Simulation summary

Within r2SCAN meta-GGA, orthorhombic Y2Pd5Ga5 (space group Pmmm) is found to have an optical dielectric constant (real part, 633 nm) of -5.2 and a dielectric loss factor ε″ at 633 nm wavelength of 9.0.
Co2PdTe4 (space group Fd-3m) was studied in r2SCAN meta-GGA, where its optical dielectric constant (real part, 633 nm) equals 5.0 and its dielectric loss factor ε″ at 633 nm wavelength equals 18.
Within r2SCAN meta-GGA, PrMo6Se8 (space group R-3) is found to have an optical dielectric constant (real part, 633 nm) of 18 and a dielectric loss factor ε″ at 633 nm wavelength of 11.
Within r2SCAN meta-GGA, rhombohedral TaW3 (space group R-3m) is found to have an optical dielectric constant (real part, 633 nm) of -3.1 and a dielectric loss factor ε″ at 633 nm wavelength of 25.
Within r2SCAN meta-GGA, trigonal Hf2Ni6Ge (space group P-3m1) is found to have an optical dielectric constant (real part, 633 nm) of -4.0 and a dielectric loss factor ε″ at 633 nm wavelength of 25.
Within r2SCAN meta-GGA, LaPtCuAl2 (space group P4/nmm) is found to have an optical dielectric constant (real part, 633 nm) of -9.2 and a dielectric loss factor ε″ at 633 nm wavelength of 12.
orthorhombic FrRb2As (space group Cmcm) was studied in r2SCAN+rVV10, where its optical dielectric constant (real part, 633 nm) equals 4.5 and its dielectric loss factor ε″ at 633 nm wavelength equals 6.2.
Within r2SCAN meta-GGA, hexagonal SrNi2Sn (space group P63/mmc) is found to have an optical dielectric constant (real part, 633 nm) of 0.36 and a dielectric loss factor ε″ at 633 nm wavelength of 10.
Within r2SCAN meta-GGA, monoclinic V2W6Al (space group C2/m) is found to have an optical dielectric constant (real part, 633 nm) of 4.3 and a dielectric loss factor ε″ at 633 nm wavelength of 31.
Within r2SCAN meta-GGA, Nb4AlSb2 (space group I4/mcm) is found to have an optical dielectric constant (real part, 633 nm) of 7.7 and a dielectric loss factor ε″ at 633 nm wavelength of 25.
tetragonal PrPt2B2C (space group I4/mmm) was studied in r2SCAN meta-GGA, where its optical dielectric constant (real part, 633 nm) equals 4.7 and its dielectric loss factor ε″ at 633 nm wavelength equals 12.
tetragonal Ti5Co4In (space group P4/mmm) was studied in r2SCAN meta-GGA, where its optical dielectric constant (real part, 633 nm) equals 9.7 and its dielectric loss factor ε″ at 633 nm wavelength equals 20.